DFT results

## amorphous SiO₂ surface with a free OH density of 1.4 nm⁻², one impact of a neutral 25 eV Kr atom, at normal incidence, lateral offsets 0.34 Å from O (0.6 Å down from the top) and 1.46 Å from Si (1.2 Å down from the top), surface at 0 K
r2SCAN meta-GGA results
remark: not checked against measurements; a longer run might end differently; one trajectory, not a mean; a learned potential made the glass; too near zero to tell its sign
lasting energy change (of the relaxed slab holding the Kr and whatever left it, at rest, over the untouched slab and the free projectile): -0.10 eV

## bare wurtzite ZnO(10-10), surface O atom (bonded to 2 Zn, and to Mo of the adsorbate; level with the adsorbate-free surface's top heavy atom) beside intact adsorbed MoF6, coverage 0.75 per nm²
r²SCAN on r²SCAN+rVV10 geometries results
remark: at best metastable, as a reacted form is lower; a bond of the surface opens
Bader charge of O (ground state): -1.04 e

## an antiparallel bilayer of GaSe-type AlS in AbbA CbbC stacking, sites lettered from the bottom, anions in capitals
rev-vdW-DF2 results
remark: not checked against measurements
valence band maximum relative to the vacuum above: -6.202 eV
conduction band minimum relative to the vacuum above: -4.332 eV

## diamond cubic Si in Fd3̄m, No. 227, complex formed by In on a lattice site and In on a lattice site, energetically preferred configuration in each charge state
r2SCAN meta-GGA results
relaxation volume (charge -1, Fermi level at the valence band top): 22.3 Å³
relaxation volume (charge -1, Fermi level at the conduction band bottom): 25.1 Å³
slope of the formation energy with tensile biaxial strain in the (001) plane (charge -1, Fermi level at the valence band top): -171 meV/%
slope of the formation energy with tensile strain under uniaxial stress along [110] (charge -1, Fermi level at the valence band top, minimum over orientations): -113 meV/%
slope of the formation energy with tensile strain under uniaxial stress along [110] (charge -1, Fermi level at the valence band top, maximum over orientations): -47 meV/%

## wurtzite GaN, complex formed by a Ga monovacancy and a substitutional Si impurity at the Ga site, charge -2, C1 symmetry, local vibrational mode: the 5th highest of 6 found about its light atoms, in a phonon gap
r2SCAN meta-GGA results
remark: its lab check passed, but had no case like this; the defect has a further local mode, which wasn't calculated
isotope shift of the harmonic wavenumber (³⁰Si in place of ²⁸Si at the defect's Si): -5.8 cm-1

## BaTiO₃ (perovskite, 8 f.u.) with 1 In-for-Ti and 1 Nb-for-Ti substitutions, minimum-energy configuration among those sampled, fully optimized, Cm symmetry, a ≤ b ≤ c in pseudocubic notation
DFT-LDA results
remark: the same calculation in r2SCAN+rVV10 missed its lab check; the cell is polar, so this may be a frozen ferroelectric's response
soft-mode frequency along a: 110 cm-1
soft-mode frequency along b: 110 cm-1
soft-mode frequency along c: 168 cm-1
soft-mode share of the ionic permittivity along a: 0.15
soft-mode share of the ionic permittivity along b: 0.15
soft-mode share of the ionic permittivity along c: 0.20

## rutile (TiO₂), complex formed by a substitutional F impurity at the O site and a substitutional Al impurity at the Ti site, charge -1, spin 1/2, about C1 symmetry, nucleus: O with 1 Al at 1.88 Å and 2 Ti at 1.89 to 1.98 Å, 1.98 Å from the atom with the most spin
PBEsol on HSE06 geometries results
isotropic ¹⁷O hyperfine coupling a: 1.28 MHz
axial ¹⁷O hyperfine coupling b (A∥ = a + 2b): 0.43 MHz
quadrupole coupling eQVzz/h of ¹⁷O: 1.54 MHz
net spin on the atom (in its Voronoi cell): -0.004 electrons

## reaction Ru(CH2CHCHCH2)(PhEt)* → Ru(cyclo[C(CH2CH2)CHCHCHCHCH])(CH2CHCHCH2)* + H* on Ru(10-15) precovered with 1.2 PhEt per nm², 1.69 nm² cell, PhEt: ethylbenzene
rev-vdW-DF2 results
remark: this method missed its lab check on clean surfaces' barriers; the barrier may be too high, as the path starts above the reactants' lowest state; it binds differently on the clean surface
energy of the transition state less that on the clean surface, both relative to the gas: -0.22 eV

## clean Mo(110) surface, surface Mo atom (bonded to 10 Mo, and to C of the adsorbate; level with the adsorbate-free surface's top heavy atom; one of 2 alike) beside intact adsorbed CpH, adsorbate coverage of 0.89 per nm²
r²SCAN+rVV10 results
shortest bond length Mo-Mo: 2.63 Å
longest bond length Mo-Mo: 3.18 Å
bond length Mo-C (to the adsorbate): 2.42 Å

## Ge in Fd3̄m, No. 227, Pd interstitial at the Lomer dislocation, Burgers vector 1/2⟨110⟩, line along ⟨110⟩, glide plane (001), core structure: 5/7 ring, one defect per 16.1 Å of line
r2SCAN meta-GGA results
remark: the crystal between the cell's cores is strongly sheared
distance from Pd to its nearest atom (in the bulk, charge 0): 2.47 Å
Löwdin charge of Pd (in the bulk, charge 0): 0.37 e
relaxation volume (in the bulk, charge 0): 15.0 Å³

## SiO₂ layer on the (110) surface of silicon, interstitial H (charge +1; 0.1 Å into the amorphous SiO2 from the interface; nearest its centre are H at 0.0 Å, Si at 1.5 Å and O at 2.4 Å) in a stack
PBEsol on HSE06 geometries results
remark: atoms' shifts narrowly missed their lab check; one small model of the interface; atoms move off their sites
initial-state Si 2p binding-energy shift caused by the defect (one atom 3.6 Å from the defect's centre): 0.26 eV
initial-state O 1s binding-energy shift caused by the defect (one atom 3.8 Å from the defect's centre): 0.40 eV
initial-state Si 2p binding-energy shift caused by the defect (one atom 3.8 Å from the defect's centre): 0.54 eV

## hydroxylated (1̄11)-oriented monoclinic HfO₂ surface with 2.3 × 10¹⁴ terminal and 2.3 × 10¹⁴ bridging OH per cm², band of the antisymmetric Mo-O stretch of O bonded to Hf and Mo (mixed with the bend of OH bonded to two Hf; the lower in wavenumber of 2 such; one mode per cell) at the reacting site after the step O-H* + O-MoO2Cl* → (O)2MoO2* + HCl (earlier: MoO2Cl2 binds at O-H and loses Cl as HCl), 1.3 nm² supercell
r²SCAN+rVV10 results
remark: such values missed their lab check in r2SCAN+rVV10; other bonds also changed, which the equation doesn't show; the product may have lower forms
harmonic wavenumber: 716 cm-1